Computed values

anatase (TiO₂), Br interstitial, minimum-energy geometry along the jump path | PBEsol (remark: not checked against measurements) | relaxation volume (charge state +1, electron reservoir at the VBM): 13.3 Å³ | trace of the relaxation volume tensor for q = +1, EF at the CBM: 12.1 Å³
HfSiO4 in I41/amd, N on O's site next to N on O's site, in its lowest form at each charge | HSE06 (remark: the pair may not be bound; not checked against measurements) | relaxation volume (charge state -2, electron reservoir at the VBM): 7.2 Å³ | trace of the relaxation volume tensor for q = -2, EF at the CBM: -0.7 Å³ | ∂E^f/∂ε_biax, (001) plane, tensile ε > 0, q = -2, EF = VBM: -98 meV/% | dE^f/dε under [100] uniaxial tension, charge state -2, EF = EV: -46 meV/%
GaN, Zn substituting for Ga adjacent to the F interstitial, charge-state-specific ground-state geometry | r2SCAN (remark: not checked against measurements) | relaxation volume in charge state 0: 11.5 Å³ | dE_f/dε for biaxial strain in the (001) plane, tension positive, q = 0: -255 meV/% | dE_f/dε for uniaxial stress ∥ [100] (ε > 0 in tension, q = 0, min. over orientations): -133 meV/% | rate of change of the formation energy with uniaxial-stress tensile strain along [100], q = 0, highest value over orientations: -36 meV/%
ZnO, S substituting for O adjacent to interstitial Zn, charge-state-specific ground-state geometry | DD-r²SCAN (remark: not checked against measurements) | relaxation volume (charge state +2, electron reservoir at the VBM): 25.7 Å³ | trace of the relaxation volume tensor for q = +2, EF at the CBM: 30.6 Å³ | ∂E^f/∂ε_biax, (001) plane, tensile ε > 0, q = +2, EF = VBM: -277 meV/% | strain sensitivity of the defect formation energy under [100] uniaxial tensile stress, signed minimum over orientations (q = +2, Fermi level at VBM): -80 meV/% | max. dE_f/dε over orientations (uniaxial stress ∥ [100], tensile ε > 0, q = +2, EF = E_VBM): -67 meV/%
AlN, Hf substituting for Al adjacent to Zn substituting for Al, charge-state-specific ground-state geometry | HSE06 (remark: not checked against measurements) | relaxation volume (charge state -1, electron reservoir at the VBM): 13.3 Å³ | trace of the relaxation volume tensor for q = -1, EF at the CBM: 6.3 Å³ | ∂E^f/∂ε_biax, (001) plane, tensile ε > 0, q = -1, EF = VBM: -401 meV/% | strain sensitivity of the defect formation energy under [100] uniaxial tensile stress, signed minimum over orientations (q = -1, Fermi level at VBM): -143 meV/% | max. dE_f/dε over orientations (uniaxial stress ∥ [100], tensile ε > 0, q = -1, EF = E_VBM): -141 meV/%
Ge, substitutional Bi adjacent to substitutional C, charge-state-specific ground-state geometry | r2SCAN | relaxation volume in charge state 0: -5.6 Å³ | dE_f/dε for biaxial strain in the (001) plane, tension positive, q = 0: 33 meV/% | dE_f/dε for uniaxial stress ∥ [110] (ε > 0 in tension, q = 0, min. over orientations): -18 meV/% | rate of change of the formation energy with uniaxial-stress tensile strain along [110], q = 0, highest value over orientations: 50 meV/%
ZrSiO₄ in I4₁/amd, #141, Al substituting for Si adjacent to a vacancy on the O sublattice, charge-state-specific ground-state geometry | HSE06 (remark: not checked against measurements) | relaxation volume in charge state 0: 1.7 Å³
alpha-quartz SiO2 in P3221, C on Si's site next to C on Si's site, in its lowest form at each charge | HSE06 (remark: not checked against measurements) | relaxation volume (charge state +1, electron reservoir at the VBM): -25.8 Å³ | trace of the relaxation volume tensor for q = +1, EF at the CBM: -8.9 Å³
4H-SiC, As substituting for Si adjacent to interstitial C, charge-state-specific ground-state geometry | HSE06 (remark: not checked against measurements) | relaxation volume in charge state 0: 13.7 Å³ | dE_f/dε for biaxial strain in the (001) plane, tension positive, q = 0: -472 meV/% | dE_f/dε for uniaxial stress ∥ [100] (ε > 0 in tension, q = 0, min. over orientations): -262 meV/% | rate of change of the formation energy with uniaxial-stress tensile strain along [100], q = 0, highest value over orientations: -35 meV/%
monoclinic Ga₂O₃, Fe substituting for Ga adjacent to Ge substituting for Ga, charge-state-specific ground-state geometry | r2SCAN (remark: the pair may not be bound; not checked against measurements) | relaxation volume (charge state +2, electron reservoir at the VBM): -1.6 Å³ | trace of the relaxation volume tensor for q = +2, EF at the CBM: 12.8 Å³
Si, substitutional Al adjacent to the Cr interstitial, charge-state-specific ground-state geometry | HSE06 | relaxation volume (charge state +1, electron reservoir at the VBM): 12.5 Å³ | trace of the relaxation volume tensor for q = +1, EF at the CBM: 9.7 Å³ | biaxial strain coefficient of the defect formation energy ((001) plane, tensile positive), lowest value over all orientations, charge state +1, Fermi energy at the valence-band edge: -116 meV/% | upper bound over defect orientations of the formation energy change per unit tensile biaxial strain in the (001) plane, charge +1, Fermi level at VBM: -56 meV/% | strain sensitivity of the defect formation energy under [110] uniaxial tensile stress, signed minimum over orientations (q = +1, Fermi level at VBM): -66 meV/% | max. dE_f/dε over orientations (uniaxial stress ∥ [110], tensile ε > 0, q = +1, EF = E_VBM): -6 meV/%
ZnSe, In substituting for Zn adjacent to a vacancy on the Se sublattice, charge-state-specific ground-state geometry | r2SCAN (remark: not checked against measurements) | relaxation volume (charge state -1, electron reservoir at the VBM): -15.9 Å³ | trace of the relaxation volume tensor for q = -1, EF at the CBM: -26.5 Å³ | biaxial strain coefficient of the defect formation energy ((001) plane, tensile positive), lowest value over all orientations, charge state -1, Fermi energy at the valence-band edge: 3 meV/% | upper bound over defect orientations of the formation energy change per unit tensile biaxial strain in the (001) plane, charge -1, Fermi level at VBM: 155 meV/% | strain sensitivity of the defect formation energy under [110] uniaxial tensile stress, signed minimum over orientations (q = -1, Fermi level at VBM): -10 meV/% | max. dE_f/dε over orientations (uniaxial stress ∥ [110], tensile ε > 0, q = -1, EF = E_VBM): 82 meV/%
GaAs, Cu substituting for Ga adjacent to Si substituting for As, charge-state-specific ground-state geometry | r2SCAN (remark: the pair may not be bound) | relaxation volume (charge state -3, electron reservoir at the VBM): -2.4 Å³ | trace of the relaxation volume tensor for q = -3, EF at the CBM: -55.6 Å³ | ∂E^f/∂ε_biax, (001) plane, tensile ε > 0, q = -3, EF = VBM: 12 meV/% | strain sensitivity of the defect formation energy under [110] uniaxial tensile stress, signed minimum over orientations (q = -3, Fermi level at VBM): 5 meV/% | max. dE_f/dε over orientations (uniaxial stress ∥ [110], tensile ε > 0, q = -3, EF = E_VBM): 7 meV/%
baddeleyite (ZrO₂), Al substituting for Zr adjacent to C substituting for O, charge-state-specific ground-state geometry | DD-r²SCAN (remark: not checked against measurements) | relaxation volume (charge state +3, electron reservoir at the VBM): 1.1 Å³ | trace of the relaxation volume tensor for q = +3, EF at the CBM: 2.0 Å³ | ∂E^f/∂ε_biax, (001) plane, tensile ε > 0, q = +3, EF = VBM: -59 meV/% | dE^f/dε under [100] uniaxial tension, charge state +3, EF = EV: 24 meV/%
hexagonal La₂O₃, Ge substituting for La adjacent to Ge substituting for La, charge-state-specific ground-state geometry | DD-r²SCAN (remark: not checked against measurements) | relaxation volume (charge state -2, electron reservoir at the VBM): 10.4 Å³ | trace of the relaxation volume tensor for q = -2, EF at the CBM: 9.4 Å³ | ∂E^f/∂ε_biax, (001) plane, tensile ε > 0, q = -2, EF = VBM: -56 meV/% | strain sensitivity of the defect formation energy under [100] uniaxial tensile stress, signed minimum over orientations (q = -2, Fermi level at VBM): -68 meV/% | max. dE_f/dε over orientations (uniaxial stress ∥ [100], tensile ε > 0, q = -2, EF = E_VBM): 42 meV/%
zinc-blende BAs, Cr substituting for B, charge-state-specific ground-state geometry | HSE06 (remark: not checked against measurements) | relaxation volume (charge state -1, electron reservoir at the VBM): 17.0 Å³ | trace of the relaxation volume tensor for q = -1, EF at the CBM: 18.1 Å³ | ∂E^f/∂ε_biax, (001) plane, tensile ε > 0, q = -1, EF = VBM: -235 meV/% | strain sensitivity of the defect formation energy under [110] uniaxial tensile stress, signed minimum over orientations (q = -1, Fermi level at VBM): -154 meV/% | max. dE_f/dε over orientations (uniaxial stress ∥ [110], tensile ε > 0, q = -1, EF = E_VBM): -77 meV/%